Calculated properties

1. rock salt PbSe in Fm-3m, substitutional As impurity at the Pb site (As_Pb): HSE06 nearest-neighbour distance dNN of As (neighbour: Se), charge +1 2.45 angstrom, displacement of As from the lattice site in charge state +1 0.46 angstrom